Simulation summary

## hexagonal AlN(11-20) on an orthorhombic Zn2PN3(100) substrate
r2SCAN+rVV10 with HSE06 band edges results
valence band step from Zn2PN3 to AlN: -0.118 eV
conduction band step from Zn2PN3 to AlN: 1.31 eV

## tetragonal K2PdCl4(001) on a SiO2(001) [P41212] substrate
r2SCAN+rVV10 with HSE06 band edges results
valence band step from SiO2 to K2PdCl4: 1.94 eV
conduction band step from SiO2 to K2PdCl4: -2.57 eV

## orthorhombic FeAs2(101) on an orthorhombic SrZrO3(010) substrate
r2SCAN+rVV10 with HSE06 band edges results
valence band step from SrZrO3 to FeAs2: 2.85 eV
conduction band step from SrZrO3 to FeAs2: -1.12 eV

## rhombohedral GaBO3(10-14) on a cubic RbHgF3(100) substrate
r2SCAN+rVV10 with HSE06 band edges results
valence band step from RbHgF3 to GaBO3: -1.69 eV
conduction band step from RbHgF3 to GaBO3: 2.39 eV

## orthorhombic NdScO3(100) on a tetragonal CuGaSe2(110) substrate
r2SCAN+rVV10 with HSE06 band edges results
remark: 4f levels left out
valence band step from CuGaSe2 to NdScO3: -2.74 eV
conduction band step from CuGaSe2 to NdScO3: 2.02 eV

## Fm-3m HfO2(110) on Fd-3m ZnGa2O4(110)
r2SCAN+rVV10 with HSE06 band edges results
valence band step from ZnGa2O4 to HfO2: 0.632 eV
conduction band step from ZnGa2O4 to HfO2: 1.64 eV

## cubic K2PtCl6(100) on a monoclinic Ag2SiS3(001) substrate
r2SCAN+rVV10 with HSE06 band edges results
valence band step from Ag2SiS3 to K2PtCl6: -1.86 eV
conduction band step from Ag2SiS3 to K2PtCl6: -1.45 eV

## cubic PbS(100) on an orthorhombic PbZrO3(001) substrate
r2SCAN+rVV10 with HSE06 band edges results
valence band step from PbZrO3 to PbS: 1.73 eV
conduction band step from PbZrO3 to PbS: -1.36 eV

## tetragonal AlGaAs2(112) [zincblende (110)] on a cubic Ba2MgWO6(110) substrate
r2SCAN+rVV10 with HSE06 band edges results
valence band step from Ba2MgWO6 to AlGaAs2: 3.19 eV
conduction band step from Ba2MgWO6 to AlGaAs2: 0.654 eV

## cubic CaSe(100) on a TiO2(100) [P42/mnm] substrate
r2SCAN+rVV10 with HSE06 band edges results
valence band step from TiO2 to CaSe: 2.87 eV
conduction band step from TiO2 to CaSe: 2.35 eV

## cubic LaN(100) on a cubic SrO(100) substrate
r2SCAN+rVV10 with HSE06 band edges results
valence band step from SrO to LaN: 2.76 eV
conduction band step from SrO to LaN: -1.37 eV

## orthorhombic Y3GaO6(110) on a trigonal SiO2(10-10) substrate
r2SCAN+rVV10 with HSE06 band edges results
valence band step from SiO2 to Y3GaO6: 1.56 eV
conduction band step from SiO2 to Y3GaO6: -0.872 eV